Calculated properties

Task: estimate the PBEsol on r2SCAN+rVV10 geometries result for a Pca2_1 Hf<sub>0.5</sub>Zr<sub>0.5</sub>O<sub>2</sub> (110) slab in vacuum (8 cation layers) (P ∥ c, alternating Hf/Zr planes, 2 H<sub>2</sub>O(ads)/37 Å² on each face) (remark: the same calculation in r2SCAN+rVV10 missed its lab check).
Answer: surface energy (mean of both faces, relative to the crystal and free H2O at 0 K) 0.07 J/m² and energy change from the bare film (per H2O taken up, negative if favorable) -1.742 eV

Q: What does PBEsol on r2SCAN+rVV10 geometries give for an isolated slab with 8 metal-atom layers built from bulk P42/nmc HfO<sub>2</sub> in the (112) orientation ((a, b, c) = (3.6, 3.6, 5.2) Å for indexing, 2:1 F-for-O exchange on both faces, 1 O replaced per face per 36 Å² cell) (remark: not checked against measurements; it may have no barrier to the lower form; only metastable)?
A: The surface energy (mean of both faces, relative to the crystal and free HF and H2O at 0 K) is 0.30 J/m², the energy relative to the bulk monoclinic (P21/c) phase and free HF and H2O at 0 K is 219.7 meV per cation, the energy change from the bare film (per O replaced by 2 F, taking up HF and giving off H2O, negative if favorable) is -3.187 eV and the magnitude of the difference between its faces' vacuum levels is 0.02 eV.

Q: What does LDA on r2SCAN+rVV10 geometries give for the 2-cation-layer brookite TiO<sub>2</sub>(210) slab in vacuum (indexing cell: 9.2 × 5.4 × 5.1 Å, adsorbates: none) (remark: not checked against measurements)?
A: The surface energy (mean of both faces) is 0.86 J/m² and the magnitude of the difference between its faces' vacuum levels is 0.00 eV.

Q: What does one-shot HSE06 on r2SCAN+rVV10 orbitals and geometries give for an isolated slab with 6 metal-atom layers built from bulk P42/nmc ZrO<sub>2</sub> in the (110) orientation (top and bottom surfaces each with 2 additional O bonded as peroxide per 26 Å² in-plane cell, indices in the 3.6 × 3.6 × 5.2 Å basis) (remark: not checked against measurements)?
A: The surface energy (mean of both faces, relative to the crystal and free O2 at 0 K) is 2.00 J/m², the energy relative to the bulk monoclinic (P21/c) phase and free O2 at 0 K is 647.3 meV per cation, the energy of the crystal that it was cut from relative to the bulk monoclinic (P21/c) phase is 96.6 meV per cation, the energy change from the bare film (per O added as a peroxide, taking up O2, negative if favorable) is 0.178 eV and the change in ionisation energy from the bare film (from the bulk band edge, mean of both faces) is 0.34 eV.

Q: What does PBEsol on r2SCAN+rVV10 geometries give for an unsupported MgO(100) film (NaCl structure, Fm-3m, 8 cation layers) (1 adsorbed H<sub>2</sub>O per face in a 2×2 cell (35 Å²)) (remark: the same calculation in r2SCAN+rVV10 missed its lab check)?
A: The surface energy (mean of both faces, relative to the crystal and free H2O at 0 K) is 0.73 J/m² and the energy change from the bare film (per H2O taken up, negative if favorable) is -0.587 eV.

In experiments on Cu (Fm-3m), the mean surface energy is 1.65 J/m² (solid-vapour).
Task: estimate the r2SCAN+rVV10 on rescaled PBEsol geometries result for the (111) surface plane of cubic Cu (copper) (space group Fm-3m, No. 225) (reconstruction not included) (remark: not checked against measurements).
Answer: surface energy 1.82 J/m²

Task: estimate the RPBE//rev-vdW-DF2 result for the (001) surface plane of orthorhombic Rh<sub>2</sub>Si (space group Pnma, No. 62) (outer planes as cut: Rh/Rh/Si/Rh at depths of 0.0/1.0/1.3/2.0 Å, axes: 5.5 × 3.9 × 7.4 Å) (remark: not checked against measurements).
Answer: surface energy (at mid-range chemical potentials) 2.24 J/m²

Task: estimate the LDA on r2SCAN+rVV10 geometries result for a free-standing (100) film of 6 cation layers cut from body-centred tetragonal (P42/mnm) GaN (indexed on a 5.5 × 5.5 × 3.2 Å cell, 2×1 cell, with 2 H2O taken up on each face per 35 Å² cell) (remark: the same calculation in r2SCAN+rVV10 missed its lab check).
Answer: surface energy (mean of both faces, relative to the crystal and free H2O at 0 K) -0.59 J/m² and energy change from the bare film (per H2O taken up, negative if favorable) -2.091 eV

Task: estimate the LDA on r2SCAN+rVV10 geometries result for a free-standing rutile (P42/mnm) SnO<sub>2</sub>(100) slab with 2 cation layers (without adsorbed species) (remark: not checked against measurements).
Answer: surface energy (mean of both faces) 1.52 J/m², energy relative to the bulk rutile (P42/mnm) phase 1446.7 meV per cation and magnitude of the difference between its faces' vacuum levels 0.00 eV